Computed values

crystal, symmetry, system, method, result
orthorhombic MgFe2Al2O6, Pnnm, -, DFT-r2SCAN, maximum local spin moment 3.630 Bohr magnetons
tetragonal Cs2NiO2, I4/mmm, ε_biax = -0.8% in the (001) plane, DFT-PBEsol, maximum local spin moment 1.180 Bohr magnetons; strain energy 0.546 meV atom⁻¹; mean in-plane normal stress in the tension-positive convention -0.342 GPa
tetragonal HfNi12Ga3, P4/mmm, ε_biax = +1% in the (001) plane, DFT-PBE, maximum local spin moment 0.009 Bohr magnetons
trigonal CdMnSe2, P3m1, -, DFT-PBE, maximum local spin moment 4.338 Bohr magnetons